Relaxed structures from a DFT study of Ru(PhEt)(chd) adsorbed on Ru(10-15) precovered with 5.9 CO per nm²

They can include metastable forms and reference structures, such as a clean host or a free molecule. Learned potentials proposed many of the starting structures, and made any amorphous part.

A slab (C24H18O10Ru101), relaxed in rev-vdW-DF2 with the first 50 atoms held:
153
Lattice="14.2115 0 0 -6.4626 11.9131 0 0 0 25" pbc="T T F"
Ru 7.378 0.919 6
Ru 6.086 3.301 6
Ru 4.793 5.684 6
Ru 3.501 8.067 6
Ru 2.208 10.449 6
Ru 0.273 0.148 6.134
Ru -1.02 2.53 6.134
Ru -2.312 4.913 6.134
Ru -3.605 7.296 6.134
Ru -4.897 9.678 6.134
Ru 4.793 1.058 6.803
Ru 3.501 3.441 6.803
Ru 2.208 5.824 6.803
Ru 0.916 8.206 6.803
Ru -0.377 10.589 6.803
Ru 11.899 0.287 6.937
Ru 10.607 2.67 6.937
Ru 9.314 5.053 6.937
Ru 8.022 7.435 6.937
Ru 6.729 9.818 6.937
Ru 2.208 1.198 7.607
Ru 0.916 3.581 7.607
Ru -0.377 5.963 7.607
Ru -1.669 8.346 7.607
Ru -2.962 10.729 7.607
Ru 9.314 0.427 7.741
Ru 8.022 2.81 7.741
Ru 6.729 5.192 7.741
Ru 5.437 7.575 7.741
Ru 4.144 9.957 7.741
Ru -0.377 1.338 8.411
Ru -1.669 3.72 8.411
Ru -2.962 6.103 8.411
Ru -4.254 8.485 8.411
Ru -5.547 10.868 8.411
Ru 6.729 0.567 8.544
Ru 5.437 2.949 8.544
Ru 4.144 5.332 8.544
Ru 2.852 7.714 8.544
Ru 1.559 10.097 8.544
Ru 11.25 1.477 9.214
Ru 9.957 3.86 9.214
Ru 8.665 6.242 9.214
Ru 7.372 8.625 9.214
Ru 6.08 11.008 9.214
Ru 4.144 0.706 9.348
Ru 2.852 3.089 9.348
Ru 1.559 5.471 9.348
Ru 0.267 7.854 9.348
Ru -1.026 10.237 9.348
Ru 8.648 1.623 10.007
Ru 7.366 4 9.999
Ru 6.081 6.375 10.011
Ru 4.768 8.753 10.001
Ru 3.47 11.135 9.992
Ru 1.572 0.846 10.135
Ru 0.277 3.23 10.14
Ru -1.016 5.623 10.128
Ru -2.313 7.996 10.127
Ru -3.595 10.382 10.116
Ru 6.071 1.768 10.786
Ru 4.789 4.141 10.811
Ru 3.491 6.527 10.8
Ru 2.206 8.889 10.844
Ru 0.913 11.275 10.796
Ru 13.183 0.97 10.908
Ru 10.589 5.734 10.922
Ru 9.305 8.163 10.934
Ru 8.007 10.521 10.934
Ru 11.878 3.356 10.955
Ru -0.428 9.029 11.625
Ru 10.583 1.134 11.655
Ru 3.473 1.876 11.681
Ru 9.322 3.458 11.707
Ru 2.187 4.258 11.685
Ru 7.996 5.92 11.72
Ru 0.88 6.64 11.67
Ru 6.741 8.275 11.672
Ru 5.421 10.656 11.655
Ru -1.722 11.437 11.665
Ru -1.759 6.805 12.322
Ru -2.952 9.188 12.312
Ru 0.806 1.971 12.377
Ru -0.462 4.415 12.36
Ru 7.963 1.214 12.471
Ru 5.424 6.009 12.47
Ru 4.187 8.403 12.505
Ru 2.828 10.84 12.508
Ru -4.308 11.484 12.454
Ru 6.756 3.661 12.59
Ru 11.176 4.566 13.126
Ru 9.978 6.956 13.128
Ru 12.447 2.169 13.182
Ru 8.593 9.232 13.222
Ru 0.249 10.938 13.216
Ru 5.514 1.321 13.34
Ru 7.177 11.638 13.285
C 11.489 0.217 13.365
Ru 4.235 3.797 13.389
Ru 2.949 6.228 13.403
C 6.456 9.559 13.404
C 2.505 2.88 13.481
C 1.131 5.513 13.542
Ru 1.555 8.621 13.469
Ru 8.707 4.854 13.874
O 5.544 9.092 14.146
O 4.136 11.671 14.142
O 1.68 2.462 14.306
O 0.311 5.008 14.316
C -4.104 11.406 14.321
C 0.088 8.12 14.545
C 6.943 3.462 14.717
H 8.184 1.651 14.838
C 7.135 2.003 14.834
C 11.942 2.976 14.83
H 6.972 7.05 14.784
C 2.551 9.19 14.978
C 13.724 0.051 15.148
C 5.627 3.997 15.124
C 3.358 6.235 15.229
C -4.361 8.088 15.212
H 7.784 4.008 15.286
C 10.224 6.702 15.328
O -0.744 7.797 15.293
C 8.481 8.531 15.308
H -3.562 8.825 15.321
H 0.808 11.208 15.272
C 6.161 1.145 15.439
C 4.834 1.661 15.502
C 4.578 3.094 15.468
H 5.6 5.019 15.498
H -2.927 6.497 15.5
O -3.97 11.354 15.48
C 7.435 7.487 15.691
C 9.241 5.715 15.787
H 8.351 9.511 15.786
H -1.612 10.495 15.775
H 4.037 1.019 15.875
O 11.738 3.319 15.932
H 3.709 3.462 16.022
O 3.066 9.515 15.962
C 0.155 11.747 16.023
H 6.618 7.97 16.245
O 13.724 0.207 16.294
H 9.708 4.885 16.341
O 3.604 6.233 16.367
C 8.062 6.353 16.512
C -0.917 10.815 16.564
H 7.354 0.067 16.817
H 7.295 5.612 16.785
H -0.455 9.916 16.992
H -1.503 11.305 17.354
H 8.441 6.768 17.468

A slab (C24H18O10Ru101), relaxed in rev-vdW-DF2 with the first 50 atoms held:
153
Lattice="14.2115 0 0 -6.4626 11.9131 0 0 0 25" pbc="T T F"
Ru 7.378 0.919 6
Ru 6.086 3.301 6
Ru 4.793 5.684 6
Ru 3.501 8.067 6
Ru 2.208 10.449 6
Ru 0.273 0.148 6.134
Ru -1.02 2.53 6.134
Ru -2.312 4.913 6.134
Ru -3.605 7.296 6.134
Ru -4.897 9.678 6.134
Ru 4.793 1.058 6.803
Ru 3.501 3.441 6.803
Ru 2.208 5.824 6.803
Ru 0.916 8.206 6.803
Ru -0.377 10.589 6.803
Ru 11.899 0.287 6.937
Ru 10.607 2.67 6.937
Ru 9.314 5.053 6.937
Ru 8.022 7.435 6.937
Ru 6.729 9.818 6.937
Ru 2.208 1.198 7.607
Ru 0.916 3.581 7.607
Ru -0.377 5.963 7.607
Ru -1.669 8.346 7.607
Ru -2.962 10.729 7.607
Ru 9.314 0.427 7.741
Ru 8.022 2.81 7.741
Ru 6.729 5.192 7.741
Ru 5.437 7.575 7.741
Ru 4.144 9.957 7.741
Ru -0.377 1.338 8.411
Ru -1.669 3.72 8.411
Ru -2.962 6.103 8.411
Ru -4.254 8.485 8.411
Ru -5.547 10.868 8.411
Ru 6.729 0.567 8.544
Ru 5.437 2.949 8.544
Ru 4.144 5.332 8.544
Ru 2.852 7.714 8.544
Ru 1.559 10.097 8.544
Ru 11.25 1.477 9.214
Ru 9.957 3.86 9.214
Ru 8.665 6.242 9.214
Ru 7.372 8.625 9.214
Ru 6.08 11.008 9.214
Ru 4.144 0.706 9.348
Ru 2.852 3.089 9.348
Ru 1.559 5.471 9.348
Ru 0.267 7.854 9.348
Ru -1.026 10.237 9.348
Ru 8.656 1.621 10.019
Ru 7.37 3.993 10
Ru 6.074 6.364 10.02
Ru 4.767 8.752 9.998
Ru 3.469 11.135 9.998
Ru 1.57 0.848 10.131
Ru 0.272 3.232 10.124
Ru -1.03 5.618 10.127
Ru -2.318 7.99 10.136
Ru -3.595 10.376 10.129
Ru 6.082 1.763 10.774
Ru 4.779 4.133 10.793
Ru 3.486 6.534 10.77
Ru 2.21 8.893 10.829
Ru 0.916 11.274 10.8
Ru 13.187 0.98 10.917
Ru 10.584 5.738 10.932
Ru 8.007 10.534 10.931
Ru 11.889 3.358 10.968
Ru 9.298 8.149 10.953
Ru 3.473 1.878 11.634
Ru 2.177 4.261 11.641
Ru 0.873 6.64 11.612
Ru -0.426 9.032 11.616
Ru -1.717 11.428 11.648
Ru 10.595 1.136 11.662
Ru 9.316 3.458 11.738
Ru 7.966 5.913 11.724
Ru 6.727 8.26 11.668
Ru 5.415 10.646 11.666
Ru -1.739 6.796 12.329
Ru -2.943 9.175 12.323
Ru 0.885 2.023 12.436
Ru -4.274 11.523 12.444
Ru 7.956 1.206 12.48
Ru -0.383 4.446 12.451
Ru 5.344 5.98 12.486
Ru 4.174 8.37 12.513
Ru 2.828 10.83 12.515
Ru 6.702 3.651 12.583
Ru 11.19 4.586 13.14
Ru 12.433 2.149 13.227
Ru 9.92 6.987 13.183
Ru 8.594 9.277 13.151
Ru 0.243 10.925 13.224
Ru 5.46 1.32 13.317
Ru 4.155 3.783 13.333
Ru 2.882 6.141 13.313
Ru 7.179 11.595 13.308
C 11.512 0.209 13.382
Ru 1.551 8.553 13.423
C 6.452 9.518 13.391
Ru 8.691 4.752 13.859
O 4.141 11.652 14.137
O 5.58 9.024 14.165
C 1.261 2.101 14.292
C -0.15 4.719 14.308
C -3.971 11.212 14.273
C 0.13 7.99 14.523
C 6.855 3.462 14.713
H 8.13 1.673 14.822
C 7.073 2.006 14.814
C 11.728 2.646 14.899
H 7.121 6.918 14.911
C 2.565 9.093 14.934
C 5.537 3.97 15.134
C 8.996 8.008 15.058
C 3.136 6.048 15.17
C -3.873 7.487 15.222
H 8.968 9.121 15.206
H 0.832 11.22 15.22
C 7.223 11.66 15.197
H 7.686 4.014 15.279
O -0.67 7.687 15.315
H -3.015 8.152 15.324
C 6.114 1.12 15.401
O 1.482 2.159 15.43
C 4.509 3.043 15.435
C 10.493 6.07 15.387
O -3.823 11.077 15.426
C 4.772 1.617 15.458
O -0.039 4.851 15.456
H 5.478 4.994 15.505
H -2.701 5.676 15.503
C 7.816 7.28 15.693
H -1.536 10.379 15.734
H 3.977 0.965 15.817
C 9.363 5.285 15.841
H 3.591 3.392 15.917
O 3.079 9.401 15.924
O 11.342 2.756 15.997
C 0.154 11.734 15.975
H 9.65 4.348 16.336
O 3.289 6.002 16.324
H 7.234 7.996 16.297
O 7.195 11.638 16.352
C -0.868 10.751 16.521
C 8.297 6.109 16.558
H 7.354 0.076 16.761
H 7.444 5.487 16.869
H -0.356 9.888 16.965
H -1.489 11.219 17.299
H 8.748 6.509 17.487

A slab (C24H18O10Ru101), relaxed in rev-vdW-DF2 with the first 50 atoms held:
153
Lattice="14.2115 0 0 -6.4626 11.9131 0 0 0 25" pbc="T T F"
Ru 7.378 0.919 6
Ru 6.086 3.301 6
Ru 4.793 5.684 6
Ru 3.501 8.067 6
Ru 2.208 10.449 6
Ru 0.273 0.148 6.134
Ru -1.02 2.53 6.134
Ru -2.312 4.913 6.134
Ru -3.605 7.296 6.134
Ru -4.897 9.678 6.134
Ru 4.793 1.058 6.803
Ru 3.501 3.441 6.803
Ru 2.208 5.824 6.803
Ru 0.916 8.206 6.803
Ru -0.377 10.589 6.803
Ru 11.899 0.287 6.937
Ru 10.607 2.67 6.937
Ru 9.314 5.053 6.937
Ru 8.022 7.435 6.937
Ru 6.729 9.818 6.937
Ru 2.208 1.198 7.607
Ru 0.916 3.581 7.607
Ru -0.377 5.963 7.607
Ru -1.669 8.346 7.607
Ru -2.962 10.729 7.607
Ru 9.314 0.427 7.741
Ru 8.022 2.81 7.741
Ru 6.729 5.192 7.741
Ru 5.437 7.575 7.741
Ru 4.144 9.957 7.741
Ru -0.377 1.338 8.411
Ru -1.669 3.72 8.411
Ru -2.962 6.103 8.411
Ru -4.254 8.485 8.411
Ru -5.547 10.868 8.411
Ru 6.729 0.567 8.544
Ru 5.437 2.949 8.544
Ru 4.144 5.332 8.544
Ru 2.852 7.714 8.544
Ru 1.559 10.097 8.544
Ru 11.25 1.477 9.214
Ru 9.957 3.86 9.214
Ru 8.665 6.242 9.214
Ru 7.372 8.625 9.214
Ru 6.08 11.008 9.214
Ru 4.144 0.706 9.348
Ru 2.852 3.089 9.348
Ru 1.559 5.471 9.348
Ru 0.267 7.854 9.348
Ru -1.026 10.237 9.348
Ru 8.652 1.624 10.013
Ru 7.364 3.999 10.002
Ru 6.08 6.374 10.015
Ru 4.768 8.752 9.998
Ru 3.465 11.134 9.994
Ru 1.57 0.847 10.139
Ru 0.274 3.231 10.135
Ru -1.029 5.622 10.114
Ru -2.317 7.998 10.133
Ru -3.597 10.38 10.118
Ru 6.075 1.771 10.784
Ru 4.792 4.138 10.807
Ru 3.486 6.523 10.777
Ru 2.207 8.892 10.826
Ru 0.914 11.273 10.797
Ru 13.179 0.978 10.905
Ru 10.589 5.733 10.909
Ru 9.302 8.16 10.943
Ru 8.006 10.519 10.937
Ru 11.889 3.353 10.964
Ru 0.878 6.634 11.625
Ru -0.428 9.025 11.62
Ru 10.595 1.134 11.655
Ru 3.476 1.867 11.659
Ru 9.32 3.468 11.713
Ru 2.18 4.26 11.691
Ru 7.989 5.921 11.723
Ru 6.739 8.274 11.673
Ru 5.42 10.649 11.658
Ru -1.724 11.433 11.658
Ru -1.745 6.798 12.33
Ru -2.95 9.188 12.316
Ru 0.817 1.985 12.38
Ru -0.419 4.447 12.444
Ru 7.962 1.208 12.474
Ru 5.381 6.016 12.478
Ru 4.177 8.375 12.511
Ru 2.826 10.833 12.511
Ru -4.31 11.489 12.454
Ru 6.756 3.664 12.603
Ru 9.987 6.943 13.136
Ru 12.424 2.173 13.191
Ru 11.206 4.513 13.154
Ru 8.593 9.233 13.227
Ru 0.248 10.925 13.218
Ru 5.504 1.316 13.328
Ru 2.909 6.206 13.346
Ru 7.172 11.636 13.294
C 11.498 0.208 13.367
Ru 4.22 3.796 13.376
Ru 1.544 8.557 13.422
C 6.447 9.558 13.4
C 2.432 3.021 13.512
Ru 8.691 4.881 13.876
O 5.537 9.081 14.139
O 4.132 11.658 14.129
O 1.665 2.498 14.33
C -0.195 4.66 14.315
C -4.139 11.426 14.326
C 0.1 7.978 14.488
C 11.181 2.927 14.57
C 6.93 3.459 14.732
C 7.127 2.002 14.837
H 6.949 7.058 14.777
H 8.177 1.656 14.853
C 2.518 9.148 14.941
C 13.702 0.089 15.149
C 5.61 3.989 15.128
C 3.279 6.19 15.183
C -4.399 8.114 15.218
H 0.834 11.224 15.236
H 7.768 4.005 15.296
C 10.191 6.729 15.338
O -0.724 7.676 15.256
C 8.443 8.549 15.312
H -3.603 8.854 15.333
C 6.146 1.136 15.42
C 4.817 1.651 15.479
C 4.561 3.084 15.459
O -0.066 4.77 15.462
H 5.574 5.012 15.502
H -2.96 6.528 15.516
O -4.014 11.382 15.487
O 10.615 2.69 15.582
H -1.6 10.459 15.602
C 7.4 7.501 15.688
H 4.018 1.006 15.841
C 9.21 5.742 15.797
H 8.303 9.531 15.784
O 3.019 9.477 15.931
H 3.691 3.446 16.014
C 0.134 11.725 15.977
H 6.574 7.981 16.232
O 13.694 0.271 16.291
H 9.671 4.904 16.343
O 3.522 6.179 16.322
C -0.944 10.754 16.434
C 8.025 6.372 16.516
H 7.297 0.021 16.808
H 7.262 5.625 16.784
H -0.484 9.844 16.841
H -1.571 11.2 17.219
H 8.395 6.788 17.474

A slab (C24H18O10Ru101), relaxed in rev-vdW-DF2 with the first 50 atoms held:
153
Lattice="14.2115 0 0 -6.4626 11.9131 0 0 0 25" pbc="T T F"
Ru 7.378 0.919 6
Ru 6.086 3.301 6
Ru 4.793 5.684 6
Ru 3.501 8.067 6
Ru 2.208 10.449 6
Ru 0.273 0.148 6.134
Ru -1.02 2.53 6.134
Ru -2.312 4.913 6.134
Ru -3.605 7.296 6.134
Ru -4.897 9.678 6.134
Ru 4.793 1.058 6.803
Ru 3.501 3.441 6.803
Ru 2.208 5.824 6.803
Ru 0.916 8.206 6.803
Ru -0.377 10.589 6.803
Ru 11.899 0.287 6.937
Ru 10.607 2.67 6.937
Ru 9.314 5.053 6.937
Ru 8.022 7.435 6.937
Ru 6.729 9.818 6.937
Ru 2.208 1.198 7.607
Ru 0.916 3.581 7.607
Ru -0.377 5.963 7.607
Ru -1.669 8.346 7.607
Ru -2.962 10.729 7.607
Ru 9.314 0.427 7.741
Ru 8.022 2.81 7.741
Ru 6.729 5.192 7.741
Ru 5.437 7.575 7.741
Ru 4.144 9.957 7.741
Ru -0.377 1.338 8.411
Ru -1.669 3.72 8.411
Ru -2.962 6.103 8.411
Ru -4.254 8.485 8.411
Ru -5.547 10.868 8.411
Ru 6.729 0.567 8.544
Ru 5.437 2.949 8.544
Ru 4.144 5.332 8.544
Ru 2.852 7.714 8.544
Ru 1.559 10.097 8.544
Ru 11.25 1.477 9.214
Ru 9.957 3.86 9.214
Ru 8.665 6.242 9.214
Ru 7.372 8.625 9.214
Ru 6.08 11.008 9.214
Ru 4.144 0.706 9.348
Ru 2.852 3.089 9.348
Ru 1.559 5.471 9.348
Ru 0.267 7.854 9.348
Ru -1.026 10.237 9.348
Ru 8.666 1.614 10.015
Ru 7.367 3.993 10.003
Ru 6.079 6.368 10.014
Ru 4.77 8.759 9.999
Ru 3.486 11.147 9.999
Ru 1.571 0.849 10.123
Ru 0.277 3.237 10.129
Ru -1.023 5.616 10.12
Ru -2.318 8.006 10.126
Ru -3.592 10.381 10.117
Ru 6.083 1.771 10.783
Ru 4.793 4.134 10.794
Ru 3.482 6.527 10.787
Ru 2.219 8.88 10.793
Ru 0.894 11.277 10.78
Ru 13.168 0.979 10.926
Ru 10.577 5.738 10.93
Ru 9.303 8.141 10.948
Ru 8.015 10.519 10.908
Ru 11.88 3.371 10.976
Ru 3.489 1.864 11.625
Ru 0.883 6.636 11.644
Ru -0.396 9.03 11.639
Ru 10.576 1.113 11.692
Ru 9.318 3.454 11.721
Ru 2.173 4.266 11.699
Ru 7.971 5.913 11.717
Ru 6.726 8.268 11.668
Ru 5.424 10.665 11.677
Ru -1.715 11.425 11.656
Ru -2.986 9.209 12.316
Ru 0.85 1.995 12.351
Ru -0.408 4.425 12.39
Ru -1.761 6.795 12.353
Ru -4.311 11.522 12.444
Ru 7.974 1.202 12.469
Ru 5.378 5.997 12.471
Ru 4.186 8.372 12.508
Ru 2.838 10.81 12.545
Ru 6.744 3.646 12.609
Ru 8.588 9.285 13.143
Ru 12.497 2.2 13.237
Ru 11.194 4.587 13.162
Ru 9.883 6.998 13.188
Ru 0.261 10.937 13.225
Ru 7.274 11.664 13.214
Ru 5.479 1.299 13.32
Ru 4.208 3.777 13.363
Ru 2.931 6.211 13.37
Ru 1.609 8.552 13.41
C 6.423 9.625 13.383
C -0.162 7.79 13.534
C 2.338 3.245 13.587
Ru 8.716 4.756 13.867
C -1.141 4.021 14.242
O 5.604 9.088 14.181
O -1.006 7.359 14.332
C 3.391 10.988 14.34
C -4.363 11.549 14.334
O 1.58 2.658 14.356
C 11.063 2.103 14.465
C 6.914 3.367 14.734
H 8.077 1.518 14.933
C 7.048 1.905 14.879
H 7.082 6.932 14.905
C 13.357 0.265 14.999
C 8.944 8.037 15.046
C 5.622 3.962 15.121
C 3.545 6.368 15.134
C -3.917 7.548 15.223
H 8.892 9.159 15.175
H -1.779 10.464 15.243
H 7.78 3.878 15.28
H -3.069 8.231 15.299
C 1.732 8.682 15.281
H 0.703 11.189 15.33
C 6.008 1.088 15.429
C 4.705 1.672 15.444
O 10.32 2.043 15.362
O -0.918 4.264 15.39
C 10.485 6.143 15.413
C 4.526 3.116 15.454
H 5.635 4.989 15.482
H -2.702 5.78 15.533
O 3.702 11.094 15.451
O -4.303 11.56 15.501
C 7.776 7.294 15.687
H 3.86 1.063 15.762
C 9.37 5.327 15.847
H 3.682 3.52 16.019
C -0.102 11.644 15.981
O 13.217 0.411 16.143
O 3.953 6.466 16.22
C -1.239 10.651 16.187
H 7.187 7.999 16.297
H 9.676 4.4 16.354
O 1.726 8.759 16.439
C 8.271 6.123 16.547
H -0.839 9.696 16.552
H 7.425 5.481 16.838
H -1.967 11.021 16.923
H 0.449 11.793 16.93
H 8.696 6.523 17.487

A slab (C24H18O10Ru101), relaxed in rev-vdW-DF2 with the first 50 atoms held:
153
Lattice="14.2115 0 0 -6.4626 11.9131 0 0 0 25" pbc="T T F"
Ru 7.378 0.919 6
Ru 6.086 3.301 6
Ru 4.793 5.684 6
Ru 3.501 8.067 6
Ru 2.208 10.449 6
Ru 0.273 0.148 6.134
Ru -1.02 2.53 6.134
Ru -2.312 4.913 6.134
Ru -3.605 7.296 6.134
Ru -4.897 9.678 6.134
Ru 4.793 1.058 6.803
Ru 3.501 3.441 6.803
Ru 2.208 5.824 6.803
Ru 0.916 8.206 6.803
Ru -0.377 10.589 6.803
Ru 11.899 0.287 6.937
Ru 10.607 2.67 6.937
Ru 9.314 5.053 6.937
Ru 8.022 7.435 6.937
Ru 6.729 9.818 6.937
Ru 2.208 1.198 7.607
Ru 0.916 3.581 7.607
Ru -0.377 5.963 7.607
Ru -1.669 8.346 7.607
Ru -2.962 10.729 7.607
Ru 9.314 0.427 7.741
Ru 8.022 2.81 7.741
Ru 6.729 5.192 7.741
Ru 5.437 7.575 7.741
Ru 4.144 9.957 7.741
Ru -0.377 1.338 8.411
Ru -1.669 3.72 8.411
Ru -2.962 6.103 8.411
Ru -4.254 8.485 8.411
Ru -5.547 10.868 8.411
Ru 6.729 0.567 8.544
Ru 5.437 2.949 8.544
Ru 4.144 5.332 8.544
Ru 2.852 7.714 8.544
Ru 1.559 10.097 8.544
Ru 11.25 1.477 9.214
Ru 9.957 3.86 9.214
Ru 8.665 6.242 9.214
Ru 7.372 8.625 9.214
Ru 6.08 11.008 9.214
Ru 4.144 0.706 9.348
Ru 2.852 3.089 9.348
Ru 1.559 5.471 9.348
Ru 0.267 7.854 9.348
Ru -1.026 10.237 9.348
Ru 8.656 1.616 10.011
Ru 7.365 3.99 9.996
Ru 6.075 6.382 10.019
Ru 4.763 8.763 10.005
Ru 3.491 11.141 10.004
Ru 1.564 0.848 10.116
Ru 0.277 3.235 10.133
Ru -1.025 5.609 10.135
Ru -2.316 8.004 10.127
Ru -3.598 10.379 10.115
Ru 6.084 1.768 10.779
Ru 4.794 4.132 10.771
Ru 3.478 6.541 10.811
Ru 2.215 8.897 10.79
Ru 0.889 11.284 10.783
Ru 13.174 0.992 10.92
Ru 11.846 3.368 10.942
Ru 10.579 5.728 10.932
Ru 8.021 10.515 10.927
Ru 9.296 8.145 10.964
Ru 3.459 1.866 11.614
Ru 0.876 6.659 11.645
Ru -0.4 9.042 11.642
Ru -1.712 11.413 11.648
Ru 10.569 1.115 11.679
Ru 9.294 3.456 11.729
Ru 2.18 4.276 11.681
Ru 7.963 5.907 11.715
Ru 6.77 8.241 11.7
Ru 5.42 10.71 11.719
Ru 0.916 1.991 12.316
Ru -3.016 9.198 12.328
Ru -1.776 6.801 12.354
Ru -4.249 11.574 12.401
Ru 7.968 1.214 12.467
Ru -0.361 4.387 12.479
Ru 5.409 5.957 12.482
Ru 6.681 3.634 12.621
Ru 2.836 10.837 12.56
Ru 4.221 8.409 12.66
Ru 11.176 4.571 13.173
Ru 9.892 6.965 13.179
Ru 8.705 9.347 13.199
C 5.915 9.374 13.209
Ru 0.268 10.967 13.226
Ru 5.422 1.317 13.314
Ru 12.472 2.122 13.289
Ru 4.156 3.765 13.281
Ru 2.975 6.226 13.326
Ru 7.455 11.793 13.268
Ru 1.594 8.609 13.423
C 1.217 4.927 13.548
C -0.147 7.782 13.518
Ru 8.664 4.749 13.872
O 6.66 9.719 14.192
C -1.206 4.02 14.283
O -0.971 7.31 14.315
C -5.003 11.522 14.313
C 10.917 2.142 14.364
C 3.435 10.951 14.35
C 4.201 7.31 14.482
O 1.577 5.142 14.708
C 6.646 3.447 14.798
C 13.239 0.932 14.863
H 7.175 7.048 14.88
C 6.838 1.993 14.977
H 7.875 1.645 15.052
C 9.092 8.037 15.117
O 10.134 2.05 15.226
C 5.319 3.986 15.166
C -3.833 7.404 15.235
H -1.907 10.496 15.161
H 7.484 4.025 15.295
H -2.919 7.994 15.31
C 1.658 8.68 15.301
H 9.157 9.132 15.309
C 4.478 1.643 15.373
C 4.25 3.074 15.385
C 10.438 5.985 15.424
O 3.805 11.018 15.446
H 0.565 11.265 15.429
O -4.612 11.564 15.438
C 5.81 1.123 15.452
O -1.057 4.202 15.453
H 5.251 5.007 15.544
H -2.786 5.536 15.548
H 3.635 0.989 15.602
O 4.672 7.439 15.561
C 7.853 7.363 15.692
H 3.299 3.443 15.785
C 9.268 5.27 15.873
O 13.214 0.924 16.035
C -0.293 11.687 16.024
C -1.419 10.664 16.137
H 7.281 8.096 16.281
H 9.491 4.315 16.37
O 1.635 8.7 16.46
H -1.019 9.705 16.495
C 8.223 6.149 16.552
H 7.315 5.583 16.81
H -2.195 10.995 16.842
H 0.169 11.847 17.017
H 8.654 6.499 17.509
